{"compound": "bilayer with MoSe₂ on top of GaTe", "method": "r²SCAN+rVV10", "binding energy between the layers [meV Å⁻²]": 14.4, "van der Waals gap [angstrom]": 3.68, "interface dipole potential step [eV]": 0.0737}